Calculations on a substitutional tantalum impurity at the hafnium site paired with a substitutional strontium impurity at the hafnium site in monoclinic hafnium oxide (space group P2_1/c) (charge 0, spin 1/2, about C1 symmetry, nucleus: Ta with 7 O at 1.86 to 2.23 Å, part of the defect, 3.87 Å from the atom with the most spin) with PBEsol on HSE06 geometries (remark: transition-metal guests' couplings missed their lab check; the isotropic part lacks core polarization) yield an axial component b of the ¹⁸¹Ta hyperfine tensor (A∥ = A_iso + 2b) of 0.09 MHz.
With r2SCAN ΔSCF on r2SCAN+rVV10 geometries, we obtain for a C atom (bonded to 3 H and N; one of 8 alike) of intact adsorbed Ti(NMe2)4 on non-crystalline Si3N4 functionalized with NH2 at 4.3 groups/nm² and NH at 4.3 groups/nm² (adsorbate coverage of 0.86 per nm²) (remark: not checked against measurements; one small patch, and a learned potential made the glass; the surface is metastable, as it has a lower form; partly dissociated, with a bond stretched by over 18%; a bond of the surface opens) a carbon 1s core-level binding-energy shift relative to C bonded to 3 H and N in gaseous Ti[N(CH3)2]4, mean of 8 atoms of this kind of -0.82 eV, an initial-state part of the C 1s shift (relative to C bonded to 3 H and N in gaseous Ti(NMe2)4, a mean over 8 such atoms) of 0.19 eV and a final-state (screening) part of the C 1s shift (relative to C bonded to 3 H and N in gaseous Ti(NMe2)4, a mean over 8 such atoms) of -1.01 eV.
With DD-PBE0 on HSE06 geometries, we obtain for C on N's site next to Ti on Al's site in wurtzite AlN (space group P63mc) (charge +1, spin 1/2, about C3v symmetry, nucleus: Al with 4 N at 1.89 to 1.90 Å, 4.32 Å from the atom with the most spin, mean of 6 alike) (remark: the isotropic part lacks core polarization) a ²⁷Al isotropic hyperfine coupling constant of -0.16 MHz and a b(²⁷Al) = (A∥ − A_iso)/2 of 0.53 MHz.
Calculations on a free-standing (010) film of 6 cation layers cut from antipolar orthorhombic (Pbca) Hf0.5Zr0.5O2 (indexed on a 10.0 × 5.2 × 5.1 Å cell, Hf and Zr in alternate planes, at +1.5% biaxial strain, bare) with r2SCAN on r2SCAN+rVV10 geometries (remark: not checked against measurements; it may have no barrier to the lower form; only metastable) yield a surface energy γ (mean of both faces, relative to the equally strained crystal) of 1.68 J/m², an energy relative to the unstrained bulk monoclinic (P21/c) phase of 510.2 meV per cation and an absolute value of the vacuum-level discontinuity across the film of 0.04 eV.
Calculations on an N atom (in a molecule with no bond to the surface; bonded to C and Mo; one of 2 alike) of intact adsorbed Mo(NtBu)2(NMe2)2 on low-cristobalite SiO2 (101) facet carrying trimethylsilyloxy groups at 2.4/nm² and OH at 2.4/nm² (adsorbate coverage of 0.61 per nm²) with HSE06 ΔSCF on r2SCAN+rVV10 geometries (remark: its lab check passed, but had no case like this; one of several forms of this termination) yield a N 1s core ionization energy (relative to the vacuum level of the surface with no adsorbate, calibrated using one experimental peak) of 401.40 eV.
With DFT-HSE06, we obtain for Ni on Ti's site in rutile TiO2 (space group P42/mnm) (net spin 0 μB at charge 0 and 1 μB at charge -1) (remark: the same atoms are lower as another defect; the spin is unsure; depends on the cell's size; the host itself traps this carrier about as well) an acceptor ionization energy (0/-1) of 0.44 eV and an acceptor level (0/-1) below Ec of 2.98 eV.
Calculations on a Si atom (bonded to 2 Cl and Si, and to 2 O of the surface) of intact adsorbed Si2Cl6 on (-111)-oriented monoclinic ZrO2 after surface hydroxylation (4.5 × 10¹⁴ OH/cm² in bridging sites) (adsorbate coverage of 0.75 per nm²) with r2SCAN ΔSCF on r2SCAN+rVV10 geometries (remark: not checked against measurements; partly dissociated, with a bond stretched by over 18%; a bond of the surface opens) yield a ΔEB(Si 2p3/2) relative to Si coordinated by 3 Cl and one Si in Si2Cl6 gas of -2.22 eV, an initial-state Si 2p3/2 CLS vs. Si with 3 Cl and one Si as nearest neighbors in Si2Cl6 vapor of -0.98 eV and a Si 2p3/2 final-state shift vs. Si with 3 Cl and one Si as nearest neighbors in Si2Cl6 vapor of -1.24 eV.
With HSE06 on r2SCAN geometries, we obtain for an O atom (bonded to 2 In and 2 Zn; 3.11 Å from the defect) at interstitial H (charge -1; as a hydroxyl; nearest metals Zn at 2.4 Å, Zn at 2.4 Å, Zn at 2.5 Å, Zn at 2.8 Å and In at 2.9 Å) in non-crystalline In–Ga–Zn oxide with [In]:[Ga]:[Zn] = 1:1:2 (remark: such values missed their lab check; a learned potential made the glass; it may ionize in a larger cell; metals trap two of the electrons, and in HSE06 such forms are almost never as stable as charge +1; includes a lasting rearrangement of the glass) a C_Q(¹⁷O) of 2.12 MHz.
With HSE06-D3//r2SCAN+rVV10, we obtain for acetic acid adsorbed on diamond(111), with one H on each top C atom (molecular adsorbate, areal density 1.14 nm⁻²) (remark: not checked against measurements) an adsorption energy, defined as E(adsorbate/surface) − E(surface) − E(free adsorbate) of -0.27 eV.
With rev-vdW-DF2, we obtain for the band of the rock of CH3 bonded to Si (the 3rd highest in wavenumber of 3 such; one mode per cell) at the reacting site after the step O-H* + O-SiMe2(NMe2)* → (O)2SiMe2* + HNMe2 (earlier: SiMe2(NMe2)2 binds at O-H and loses NMe2 as HNMe2) on hydroxylated α-Al2O3(0001) with a bridging OH density of 15.3 nm⁻² (slab model with a cell area of 1.4 nm²) (remark: not checked against measurements; the product may have lower forms) an infrared band strength per cell for out-of-plane polarisation of 0.3 km/mol.
Calculations on a substitutional phosphorus impurity at the germanium site in zinc-blende SiGe (space group F-43m) (an ordered alloy, charge +1, Td symmetry, local vibrational mode: the 2nd highest of 2, degenerate, in a phonon gap) with HSE06 at r2SCAN's lattice (remark: its lab check passed, but had no case like this) yield a harmonic vibrational frequency (64-site supercell, single k-point) of 255 cm^-1.
With RPBE on rescaled r2SCAN geometries, we obtain for the Si-N pair (Si on Ru's site and interstitial N) in Ru (space group P63/mmc) (96-site supercell) (remark: not checked against measurements; the interaction reaches far, so further shells and periodic images may matter) a binding energy of the lowest-energy configuration found (positive = attractive) of 0.448 eV.
With rev-vdW-DF2, we obtain for an ordered monolayer of the sulfonic acid C6H6O3S (R-SO3H → RSO3* + H*, R = phenyl, H* on a surface anion) on clean β-Ga2O3(010) slab (Γ = 1.46 molecules nm⁻², 1/cell) (remark: this kind of calculation missed its lab check; such tilts were far too large) a chain tilt θt away from the perpendicular to the surface of 75 degrees.
With r2SCAN+rVV10//rev-vdW-DF2, we obtain for the surface step CH3C(O)2CHC(CH2)O* + O* → CH3C(O)2CC(CH2)O* + OH* on the (111) face of molybdenum (remark: not checked against measurements) a ΔE_rxn (species adsorbed separately) of 0.42 eV.
With DFT-r2SCAN, we obtain for an O atom (bonded to 3 In and 1 Zn; 2.94 Å from the defect) at interstitial H (charge -1; as H on metal; nearest metals In at 1.8 Å, In at 2.1 Å, Ga at 2.7 Å, Ga at 2.8 Å and In at 3.2 Å) in non-crystalline In–Ga–Zn oxide with [In]:[Ga]:[Zn] = 2:3:1 (remark: such values missed their lab check; a learned potential made the glass; the structure isn't a minimum in HSE06; usually not the lowest form at this charge; includes a lasting rearrangement of the glass) a C_Q(¹⁷O) of -2.82 MHz and a η (EFG) of 0.07.
Calculations on a substitutional iron impurity at the carbon site in 3C-silicon carbide (q = +3, spin moment 3 μB, Fe relaxed off-site into an interstitial-vacancy-like configuration, defect density 1e20 cm⁻³, without phonon-carrier scattering) with HSE06 (partly with r2SCAN force constants) + T-matrix and Boltzmann transport (remark: the same calculation in r2SCAN missed its lab check on dopants that give free carriers; leaves out scattering by the defect's spin or reorientation; from a small supercell, whose images affect the defect strongly) yield an average defect scattering rate of 2 THz phonons from mass contrast alone of 0.18 ns⁻¹, an average defect scattering rate of 3 THz phonons from mass contrast alone of 1.1 ns⁻¹, an average defect scattering rate of 4 THz phonons from mass contrast alone of 4.6 ns⁻¹, an average defect scattering rate of 6 THz phonons from mass contrast alone of 60 ns⁻¹, an average defect scattering rate of 8 THz phonons from mass contrast alone of 120 ns⁻¹ and an average defect scattering rate of 12 THz phonons from mass contrast alone of 45 ns⁻¹.